DFT results

CaNi2Al3 [No. 63]
functional: r2SCAN
mean Ca Bader volume: 14.7 Å^3
mean Ni Bader volume: 24.0 Å^3
mean Al Bader volume: 12.0 Å^3

Sc3MgGa [No. 63]
functional: r2SCAN
bulk modulus B: 65 GPa

V4CuAlC2 [No. 187]
functional: r2SCAN
reflectance at 450 nm: 49 %
reflectance at 550 nm: 48 %
reflectance at 633 nm: 52 %
reflectance at 650 nm: 55 %

BaSrPdAu [No. 216]
functional: r2SCAN
Ba-5d N(EF) per eV per Ba atom: 0.95
Sr-4d N(EF) per eV per Sr atom: 0.50
Pd-4d N(EF) per eV per Pd atom: 0.10
Au-5d N(EF) per eV per Au atom: 0.038

ordered La2Sn0.5Ge0.5Te [No. 10]
functional: r2SCAN+rVV10
cell volume per atom: 33.8 Å^3/atom

Tl2PuSe3 [No. 11]
functional: r2SCAN+rVV10
mean Tl Bader volume: 31.0 Å^3
mean Pu Bader volume: 20.5 Å^3
mean Se Bader volume: 32.6 Å^3

CsCl-type ScRh
functional: r2SCAN
volume-normalised absorption cross-section of a small spherical particle in water over 400–700 nm: 23 μm²/μm³
volume-normalised absorption cross-section of a small spherical particle in water over 700–1350 nm: 5.5 μm²/μm³

Y2ScPt2In3 [No. 38]
functional: r2SCAN
yttrium 4d occupation number per atom: 2.1
mean energy of the filled yttrium 4d states measured from the Fermi level: -2.65 eV
scandium 3d occupation number per atom: 1.7
mean energy of the filled scandium 3d states measured from the Fermi level: -2.34 eV
platinum 5d occupation number per atom: 9.0
mean energy of the filled platinum 5d states measured from the Fermi level: -3.56 eV

Ni15PtGe4 [No. 123]
functional: r2SCAN
shortest Ni–Ge distance: 2.49 Å
nearest-neighbour Ni–Ni distance: 2.49 Å
shortest Ni–Pt distance: 2.52 Å

Ba2ZnGe2 [No. 12]
functional: r2SCAN
barium 5p occupation number per atom: 6.0
mean energy of the filled barium 5p states measured from the Fermi level: -14.01 eV
zinc 3d occupation number per atom: 10
mean energy of the filled zinc 3d states measured from the Fermi level: -7.69 eV
germanium 4s occupation number per atom: 1.7
mean energy of the filled germanium 4s states measured from the Fermi level: -8.22 eV

NaMgAl(SO4)3 [R3c]
functional: r2SCAN
electron effective mass mn* (density of states): 0.53 m_0
effective conduction band density of states (300 K): 9.7e+18 per cm³
CB1–CB2 separation: 1.28 eV
valence-band hole effective mass: 2.6 m_0
hole DOS mass mdh: 2.8 m_0
valence band effective density of states Nv at 300 K: 1.2e+20 per cm³

C16H13ClN2O3 [No. 9]
functional: r2SCAN+rVV10
cell volume per atom: 9.7 Å^3/atom

LaMg2Ni2 [I4/mmm]
functional: r2SCAN
mean La Bader volume: 23.3 Å^3
mean Mg Bader volume: 7.7 Å^3
mean Ni Bader volume: 29.4 Å^3

V5CrMn4 [No. 123]
functional: r2SCAN
reflectance at 450 nm: 51 %
reflectance at 550 nm: 48 %
reflectance at 633 nm: 47 %
reflectance at 650 nm: 48 %

ordered Mg0.5Zn0.5S [No. 8]
functional: r2SCAN
stiffness matrix element C46: 8.9 GPa

Rb2NaWF6 [No. 225]
functional: r2SCAN+U
electron effective mass mn* (density of states): 0.32 m_0
effective conduction band density of states (300 K): 4.4e+18 per cm³
energy distance to the next-lowest conduction band with the same spin orientation: 2.33 eV
exchange splitting between the conduction band minima of the two spin channels: 0.41 eV
valence-band hole effective mass: 11 m_0
hole DOS mass mdh: 19 m_0

RbCr3S3 [P63/m]
functional: r2SCAN
hole effective mass along c: 3.0 m_0

TiSn(PO4)2 [No. 11]
functional: r2SCAN shifted to the HSE06 gap
n∞: 1.96
electronic dielectric constant: 3.85
refractive index at a wavelength of 589 nm: 2.06
double refraction at long wavelengths: 0.125
birefringence value (Δn) at λ = 589 nm: 0.170
Abbe number: 11

KBr2Cl [No. 8]
functional: r2SCAN+rVV10
conduction-band effective mass: 1.00 m_0

Sr2PdCuIn4 [No. 38]
functional: r2SCAN
mean Sr Bader volume: 20.3 Å^3
mean Pd Bader volume: 24.6 Å^3
mean Cu Bader volume: 19.7 Å^3
mean In Bader volume: 28.2 Å^3

La2WO4(TeO3)2 [No. 15]
functional: r2SCAN
energy above hull (E_hull): 0.0 meV atom⁻¹
atomisation energy per atom: 5.69 eV per atom
crystal density: 6.58 g/cm³
formation energy with SOC: -2.432 eV per atom

RbCdIn6 [No. 123]
functional: r2SCAN
avg. Bader charge (Rb): 0.73 e
avg. Bader charge (Cd): -0.22 e
avg. Bader charge (In): -0.09 e

NaAg2(HF2)F2 [No. 42]
functional: r2SCAN
effective electron mass in the c direction: 0.48 m_0
electron m* (∥ a): 0.54 m_0
me*[010]: 0.67 m_0

La2Mg4NiCu [No. 38]
functional: r2SCAN
copper 3d occupation number per atom: 9.8
mean energy of the filled copper 3d states measured from the Fermi level: -3.29 eV

SrNiRhAs2 [No. 119]
functional: r2SCAN
volume-normalised absorption cross-section of a small spherical particle in water over 400–700 nm: 25 μm²/μm³
volume-normalised absorption cross-section of a small spherical particle in water over 700–1350 nm: 9.2 μm²/μm³

HfZrAu [No. 107]
functional: r2SCAN
magnitude of e²qQ/h at the Zr site: 0.900 MHz
position of the highest-frequency peak in the zirconium NQR spectrum: 0.270 MHz

Mg3NiRh2In3 [P-62m]
functional: r2SCAN
unscreened plasma energy of the conduction electrons: 4.99 eV
minimum Drude plasma frequency over polarization directions: 3.89 eV
lowest volume plasmon energy Ep: 13.42 eV
negative of the ratio of the real to the imaginary part of the permittivity at 633 nm: 0.48
opaque-surface solar absorptance α_sol: 34 %
luminous transmittance T_lum for a 10 nm thin film: 32 %

Nb3Ru [No. 225]
functional: r2SCAN
avg. Bader charge (Nb): 0.49 e
avg. Bader charge (Ru): -1.46 e

SrLaAuGe [No. 216]
functional: r2SCAN
Sr-4d N(EF) per eV per Sr atom: 0.030
La-5d N(EF) per eV per La atom: 0.058
La-4f N(EF) per eV per La atom: 0.023
Au-5d N(EF) per eV per Au atom: 0.004
Ge-4s N(EF) per eV per Ge atom: 0.010
Ge-4p N(EF) per eV per Ge atom: 0.060

YZn2Al3 [No. 12]
functional: r2SCAN
colour parameter L*: 85
a* coordinate in CIELAB color space: 0.00
b* value: -2
CIELAB chroma: 2

Pr2Co15Ga2 [No. 166]
functional: r2SCAN
D(EF): 0.66 per eV per atom

MgMnTaO6 [P42nm]
functional: r2SCAN+U
mean Mg Bader volume: 4.6 Å^3
mean Mn Bader volume: 6.5 Å^3
mean Ta Bader volume: 9.0 Å^3
mean O Bader volume: 12.6 Å^3